First-principles data

ωB97X-D3(BJ) gives gaseous GeMe3(dmp)⁺ (doublet, rearranged, cation of: (3-dimethylaminopropyl)trimethylgermane) a shortest Ge–C distance of 1.931 Å and a Ge-N internuclear distance of 2.024 Å.
r2SCAN meta-GGA gives a dangling bond on an As atom bonded to two Ga and one As, near the interface of Al2O3 deposited on the As-terminated GaAs(001) surface (1.6 Å into the GaAs from interface 2, the lower As-terminated (001) face of GaAs against Al2O3, total charge 0, reaction: As-H + H2O → As-OH + H2) (remark: one path at one site in one model; a route with other bond changes is lower; an end point may not be fully relaxed; more than one step, with one saddle converged; a lower spin state wasn't relaxed; not checked against measurements) an E(TS) w.r.t. isolated passivated site (q = 0) + gas-phase H2O of 1.83 eV.
HISS gives S_{O} in alpha-quartz GeO2 (P3_121) (total magnetic moment 0 μB for q = +2 and 1 μB for q = +1, metastable configuration at q = +1) (remark: it has rearranged away from the named sites; the same atoms are lower as another defect; such values missed their lab check) a Franck–Condon energy EFC in final charge state +2, from the ground-state geometry of initial charge state +1 of 1.91 eV, a HR factor, q = +2, starting at the q = +1 geometry of 97, an energy of the effective phonon mode at charge +2, 1D configuration coordinate for the +2/+1 transition of 17 meV, a Franck–Condon energy EFC in final charge state +1, from the ground-state geometry of initial charge state +2 of 1.93 eV, a HR factor, q = +1, starting at the q = +2 geometry of 120 and an energy of the effective phonon mode at charge +1, 1D configuration coordinate for the +2/+1 transition of 14 meV.
rev-vdW-DF2 gives the reaction MoCp(CO)2(NO)* → Mo(CO)2(NO)* + (Cp)* on Mo(110) precovered with 4.6 NH per nm² (surface cell area 1.75 nm²) (remark: the barrier may be far too high, as the path may not begin at the reactant's lowest pose; DFT didn't follow the whole path) a molybdenum-carbon distance in the activated complex (bond being broken) of 2.42 Å, a transition-state imaginary-mode wavenumber with immobile slab atoms, sign dropped of 75 cm⁻¹, a net adsorbate charge at the transition state from Bader analysis of -3.00 e and an E_ZPE(TS) − E_ZPE(IS) of -0.12 eV.
r²SCAN molecular dynamics gives the Al primary knock-on atom (PKA) in AlSb (F-43m) (E_PKA = 18.8 eV, one run, T = 0 K, 144 atoms, CN = 4 (Sb), initial velocity along [-1 -0.72 0.65], 11° off the PKA→bonded neighbor vector, impact parameter b = 0.5 Å to Sb 2.6 Å ahead) a number of surviving Al vacancies of 1, a number of surviving Sb vacancies of 0.00, a number of surviving interstitials, off-site atoms and antisites of 1, a number of same-species replacements of 0.00 and a final PKA displacement of 4.9 Å.
DD-PBE0 on HSE06 geometries gives Co_{Si} in sinoite (Si2N2O) (charge +1, spin 3, about C1 symmetry, nucleus: Co with 1 O at 1.74 Å and 3 N at 1.80 to 1.91 Å, part of the defect and with the most spin) (remark: not checked against measurements) a CQ(⁵⁹Co) of 96.0 MHz.
HSE06 on r²SCAN geometries gives an O atom (bonded to 1 In and 3 Zn; 3.04 Å from the defect) at an O vacancy (charge +2; the missing O was bonded to 1 In and 3 Zn; nearest metals Zn at 2.5 Å, In at 2.8 Å, Zn at 2.9 Å, Zn at 3.0 Å and Zn at 3.1 Å) in amorphous In-Zn oxide (In:Zn = 1:2) (remark: such values missed their lab check; a learned potential made the glass) a ¹⁷O NMR quadrupolar coupling parameter C_Q of 2.03 MHz.
LAK on r²SCAN+rVV10 geometries predicts that Br-doped 2H-WSe2 (P63/mmc) with 2.08% of Se sites substituted (6.7×10²⁰ cm⁻³) (ordered uncharged dopants in a bulk layered crystal, r2SCAN+rVV10-optimized lattice of the undoped material, spin-orbit effects ignored) (remark: not checked against measurements) has an energy of the conduction valley at 0.25 of the way from K to H relative to the band edge in the undoped host of 0.262 eV, a change in the conduction valley energy at 0.25 of the K→H path relative to the band edge due to doping of 0.070 eV, a valence-band maximum minus the K valence-valley energy, undoped host of 0.222 eV and a change on doping of the energy by which the K valence valley sits below EV of -0.006 eV.
DD-PBE0 predicts that oxygen vacancy in amorphous gallium–zinc oxide (Ga:Zn atomic ratio 1:1) (remark: a learned potential made the glass; not checked against measurements) has a σ over sites of the lowest single-hop barrier for vacancy migration, charge +2 of 0.45 eV.
PBEsol on r²SCAN geometries gives an extra Ir atom in amorphous AlN (charge +1, mean over cells) (remark: not checked against measurements; a learned potential made the glass; a lower path may be missing; an electronic state is unsure) an activation barrier for moving 10 Å from the ground-state site of 3.51 eV.
r²SCAN on r²SCAN+rVV10 geometries gives a free-standing (001) film of 6 cation layers cut from polar orthorhombic (Pca21) ZrO2 (polar axis c, 1×2 cell, with 2 × (OH⁻ added on the positive face and H⁺ added on the negative face), doped with 1 Sn for Zr per 53 Å² cell, dopants in the outermost cation layer at the polarization's positive face) (remark: the same calculation in r2SCAN+rVV10 missed its lab check) a segregation energy from the film's middle (negative if favorable) of -0.482 eV per Sn.
r²SCAN+rVV10 predicts that a surface W atom (bonded to 10 W, and to Nb and Cl of the adsorbate; level with the adsorbate-free surface's top heavy atom; one of 4 alike) beside reacted NbCl5 (split into Cl2Nb (on W) and 3 × Cl (on W)) on pristine tungsten (110) substrate (0.88 nm⁻² coverage) (remark: other products may be lower) has a smallest bond length d(W–W) of 2.67 Å, a maximum W–W bond length of 3.21 Å, a d(W–Nb_ads) of 2.62 Å and a d(W–Cl_ads) of 2.71 Å.